HISS gives Hg4As5P3 [P1] an energy of mixing from HgP2 and HgAs2 in the Pna21 structure of 24.36 meV/atom. SevenNet-0+D3(BJ) (machine-learned potential) predicts that TiBaP₂O₈ [P-3m1] has an elastic constant C44 of 40.55 GPa, a Poisson's ratio (Hill average) of 0.268, a longitudinal speed of sound in a polycrystal of 5.917 km/s, a transverse speed of sound in a polycrystal of 3.333 km/s and an elastic Debye temperature of 455.4 K. rSCAN predicts that A15 trichromium silicide (-3.6% biaxial strain in the (110) plane) has a density of states within about 0.2 eV of the Fermi level of 0.624 states/eV per atom. PBEsol predicts that RhRuTi₂ [Fm-3m] has a computed band gap of 0.00 eV. BLYP gives K5AuI2Br2 [Cm] (remark: doubtful) a mean electron effective mass of 0.93 m_e. GW (G0W0@HSE06) predicts that Ba3SrNb2O9 [P-3m1] (+3% uniaxial strain along [11-20], other dimensions held) has a computed band gap of 4.91 eV. TPSS predicts that TiPtSi [P-62m] has a formation energy of -0.98 eV/atom. PBEsol gives Pb₂AcAgSe₄ [I4/mmm] (on the lattice of NaAcPb2Se4) (remark: doubtful) a mean electronic relative permittivity of 14.77 and a long-wavelength refractive index (mean over directions) of 3.843. PET-OMat-S (machine-learned potential) gives SnNiPd [P4/nmm] a formation energy of -0.32 eV/atom. r2SCAN predicts that TiPbK₂Te₄ [P2/m] has a mean distance from the Ti site to its 6 nearest neighbours of 2.865 Å. PBEsol gives InZn₂Sb₂ [P-3m1] a shear modulus (Hill average) of 10.07 GPa, a Young's modulus (Hill average) of 28.28 GPa and a Poisson's ratio (Hill average) of 0.404. PET-MAD-S 1.6 (machine-learned potential) predicts that IrTa₇ [Pm-3] has a bulk modulus of 173 GPa. PET-MAD-S 1.6 (machine-learned potential) gives Ga₅PAs₄ [I-4m2] (-0.8% biaxial strain in the (001) plane) a lowest optical phonon at the zone centre (negative if imaginary) of 62.49 cm⁻¹. PBEsol gives SnTi₃ [Pm-3m] (+0.8% biaxial strain in the (001) plane) a volume of 17.4 Å³/atom. HISS predicts that KAg3ZrSe4 [P-43m] (+1.6% uniaxial strain along [110], other dimensions held) has a lowest optical phonon at the zone centre (negative if imaginary) of 39.89 cm⁻¹. AK13 gives AlLi₂BSe₄ [I-4] a mean electronic relative permittivity of 4.568, a long-wavelength refractive index (mean over directions) of 2.137 and a birefringence (extraordinary less ordinary index) of 0.049.